| crystal | space group | system | method | remark | result |
|---|---|---|---|---|---|
| 4H-SiC | - | pair made of a beryllium dopant on a silicon site and a boron dopant on a carbon site, 4H polytype, charge 0, spin 1/2, on the hexagonal site of Si and the quasi-cubic site of C, about Cs symmetry, nucleus: B with 3 Si at 1.93 to 1.96 Å, part of the defect and with the most spin | HSE06 | this charge is never the stable one; probably depends on the cell's size; in a test radical the isotropic part was over 25% off the all-electron value | principal ¹¹B hyperfine value (smallest in size) -11.0 MHz; principal ¹¹B hyperfine value (middle in size) -13.8 MHz; principal ¹¹B hyperfine value (largest in size) 24.2 MHz; core-polarization part of the isotropic ¹¹B hyperfine coupling -15.9 MHz |
| initially clean Si(100)-p(2×2) buckled-dimer surface with F at a coverage of 13.5 × 10¹⁴ cm⁻² | - | one impact of a neutral 50 eV Ar atom, tilted 55° from normal incidence, impact parameter 1.98 Å relative to F 1.0 Å above the top and 0.81 Å relative to F 0.9 Å above the top, 0 K, depth referenced to the highest host atom (negative above) | r2SCAN molecular dynamics | one trajectory, not a mean | gain in potential energy (at 26.2 fs) 4.90 eV; gain in potential energy (at 30.9 fs) 13.36 eV; gain in potential energy (at 44.8 fs) 18.95 eV; gain in potential energy (at 72.6 fs) 15.57 eV; gain in potential energy (at 92.5 fs) 20.11 eV; gain in potential energy (at 122.6 fs) 25.96 eV |
| gaseous ReF5 | - | name: rhenium pentafluoride | binary-encounter-Bethe (BEB) theory on G0W0 levels//ωB97X-D3(BJ) | not checked against measurements | total electron-impact ionization cross section at 100 eV 10.2 Å²; total electron-impact ionization cross section at 200 eV 9.47 Å²; total electron-impact ionization cross section at 500 eV 6.30 Å²; total electron-impact ionization cross section at 1000 eV 4.02 Å² |
| CuAl₂ | I4/mcm, no. 140 | randomly distributed substitutional Ta on Al sites, 11.9 defects per 100 lattice sites, i.e. 18% of the Al sublattice | PBEsol | - | density 6.58 g/cm³; volume change from the perfect crystal with as many sites (uncertain by 0.5 points or more) 0.2 % |
| fluorite CaF₂ | - | calcium-site vacancy, total magnetization (μB): 0 for q = 0, 1 for q = -1 | DD-r2SCAN | a lower electronic state was found; such values missed their lab check | vertical emission energy if radiative (electron capture at charge 0) 2.84 eV; vertical photoionization energy (hole release from charge 0) 9.92 eV |
| short-circuited RuO₂(100)/Hf₀.₅Zr₀.₅O₂(001)/RuO₂(100) capacitor with a polar Pca2_1 film and O-terminated electrodes | - | 8 cation planes thick, ordered alloy, rutile RuO2 strained to fit the film, abrupt single-domain model, polarization counted from cubic fluorite, with 1 O removed for each outermost cation at its top interface | LDA on r2SCAN+rVV10 geometries | not checked against measurements; an electrode reconstructed; sensitive to spin | difference between the polarities in the two interfaces' mean electron barrier (polarized up minus down) 0.86 eV |
| single scandium adatom on suspended monolayer HfSe₂ (1T polytype) without defects | - | TS for passing through the sheet | r2SCAN+rVV10 | - | distance from the sheet's mid-plane 0.74 Å; Bader charge of Sc 1.52 e; shortest Sc-Se distance 2.53 Å; shortest Sc-Hf distance 2.84 Å; deformation energy of the sheet 4.11 eV |
| gaseous CoCp(CO)(NCMe)⁺ | - | doublet, cation of: (acetonitrile)(carbonyl)(cyclopentadienyl)cobalt | ωB97M-V//ωB97X-D3(BJ) | - | electronic energy of the quartet relative to the doublet 0.47 eV |
| restructured a-HfO₂ with F after substituting 2 F for each of 1.7 O atoms per nm² | - | 1.20 nm² supercell | r2SCAN+rVV10 | a rebuilt layer, which a real surface needn't reach; one patch of a glass that a learned potential made | number of broken back bonds in the cell 8 |
| zincblende SiGe | F-43m, no. 216 | cadmium dopant on a silicon site, an ordered alloy, charge 0, spin 1, about C3v symmetry, nucleus: Ge with 4 Si at 2.40 to 2.41 Å, 3.81 Å from the atom with the most spin, mean of 6 alike | HSE06 | the ground state is unsure; probably depends on the cell's size; the isotropic part lacks core polarization | isotropic ⁷³Ge hyperfine coupling a -2.45 MHz; axial ⁷³Ge hyperfine coupling b (A∥ = a + 2b) -1.09 MHz |
| shorted capacitor of monoclinic (P21/c) ZrO2 (001) between Ni(001) electrodes | - | 8-cation-layer film on the polar-phase lattice, 2-fold axis a parallel to the polar phase's long axis, fcc Ni coherently strained to the film, sharp interfaces, monodomain | PBEsol with a finer k-mesh on r2SCAN+rVV10 geometries | the same calculation in HSE06 missed its lab check | electron barrier (mean of both interfaces) 0.95 eV; hole barrier (mean of both interfaces) 2.70 eV |
| otherwise hydrogen-terminated diamond (111) | - | reaction CH3* + H* → CH4(g) (recombinative desorption) at two neighbouring top atoms (C-CH3 and C-H), cell area 0.88 nm² | r2SCAN+rVV10 | - | C-H distance at the transition state (a bond that the reaction forms) 1.43 Å; C-C distance at the transition state (a bond that the reaction breaks) 3.64 Å; C-H distance at the transition state (a bond that the reaction breaks) 1.30 Å; lower bound on the transition state's imaginary frequency 1403 cm-1 |
| bare (110) surface of NiAl | - | ordered monolayer of the phosphonic acid C2H7O3P (R-PO(OH)2 → RPO3H* + ½ H2, R = ethyl) | rev-vdW-DF2 | not checked against measurements; a small difference, which magnifies errors | reaction energy per added molecule (on going from 3.46 to 4.33 per nm², negative if favourable) -2.5 eV |
| zircon (ZrSiO₄) | - | rhenium dopant on a zirconium site | HSE06 | - | distance from the Re atom to its nearest neighbour, O (charge +3) 1.93 Å; displacement of the Re atom from the lattice site (charge +3) 0.00 Å; distance from the Re atom to its nearest neighbour, O (charge +2) 2.01 Å; displacement of the Re atom from the lattice site (charge +2) 0.00 Å; distance from the Re atom to its nearest neighbour, O (charge +1) 1.99 Å; displacement of the Re atom from the lattice site (charge +1) 0.18 Å |
| beta-MoSi₂ | P6₂22, no. 180 | phosphorus in an interstitial position | r2SCAN with HSE06 band edges | an unsure finite-size correction; a lower state may be missing; a charge may not be stable; this method missed its lab check | transition level above valence band (+3/+1) 0.01 eV; transition level below conduction band (+3/+1) 0.53 eV |
| polar o-ZrO₂ co-doped with cation-site Sc (6.25%) and anion-site Cl (3.12%) | - | stress-free, single Zr₃₀Sc₂O₆₂Cl₂ special quasirandom structure, collective polarization reversal through the nonpolar tetragonal intermediate | r2SCAN | not checked against measurements | switching barrier 61.5 meV per formula unit; energy of the reversed state relative to the start, with the dopants left in place 19.1 meV per formula unit; spontaneous polarization (half the charge switched along c) 49.1 μC/cm² |
| gaseous ZnS | - | name: zinc monosulfide | G0W0@ωB97X-D3(BJ)//ωB97X-D3(BJ) | not checked against measurements | binding energy of occupied level 2 (counted from the highest, with levels of like energy grouped) 11.0 eV; binding energy of occupied level 3 (counted from the highest, with levels of like energy grouped) 18.0 eV; binding energy of occupied level 4 (counted from the highest, with levels of like energy grouped) 18.5 eV; binding energy of occupied level 5 (counted from the highest, with levels of like energy grouped) 20.2 eV |
| MoP | P-6m2, no. 187 | Feᵢ diffusion | PBEsol on r2SCAN geometries | - | magnetic moment of Fe (in the lowest state) 0 μB |
| amorphous In-Ga-O (In:Ga = 1:1) containing one interstitial H₂ molecule | - | mean over sites beside voids | HISS + transition-state theory with r2SCAN prefactors | a learned potential made the glass; not checked against measurements | log10 of the lowest-barrier hop's rate per second (charge 0, from H2 to one H on metal and a hydroxyl, at 100 °C) 3.8; log10 of the lowest-barrier hop's rate per second (charge 0, from H2 to one H on metal and a hydroxyl, at 250 °C) 6.2 |
| amorphous InZnO_x (In/Zn = 1/2) | - | O atom (bonded to 4 Zn at 1.95 to 2.04 Å), quenched sample no. 5, free of defects | HSE06 on r2SCAN geometries | such values missed their lab check; a learned potential made the glass | quadrupole coupling C_Q of ¹⁷O 2.92 MHz |
| Zr at the Σ7 (321)[-111] symmetric tilt grain boundary in fcc Rh | - | substituting for Rh 1.9 Å from the boundary plane, one solute atom per 0.81 nm² | r2SCAN | this method missed its lab check | segregation energy from a substitutional site in bulk Rh (negative if bound) -0.41 eV |
| amorphous GeSe2 | - | one HCl molecule, at one cell's lowest site, centred 3.3 Å from the nearest atom of the undisturbed glass, closest contact H to Se 2.26 Å, at rest | r2SCAN+rVV10 | a learned potential made the glass | Bader charge of the molecule -0.08 e; bond length in the molecule 1.323 Å; largest displacement of an atom of the glass 0.24 Å; strain energy of the glass 0.04 eV |
| α-Al₂O₃ | R-3c, no. 167 | pair made of a native oxygen interstitial and an yttrium dopant on an aluminum site, charge -1, spin 1/2, about C1 symmetry, nucleus: O with 3 Al at 1.84 to 2.00 Å and 1 O at 1.86 Å, with the most spin | HSE06 | this charge is never the stable one | isotropic ¹⁷O hyperfine coupling a -63.4 MHz; axial ¹⁷O hyperfine coupling b (A∥ = a + 2b) -90.5 MHz; quadrupole coupling eQVzz/h of ¹⁷O -6.18 MHz; field-gradient asymmetry η 0.62; net spin on the atom (in its Voronoi cell) 0.513 electrons; net s spin on the atom (in its PAW sphere) 0.011 electrons |
| beta-Ga2O3 | C2/m | Ge on Ga's site next to N on O's site, in its lowest form at each charge | HSE06 | not checked against measurements | relaxation volume (charge +1, Fermi level at the valence band top) 1.0 Å³; relaxation volume (charge +1, Fermi level at the conduction band bottom) 8.4 Å³ |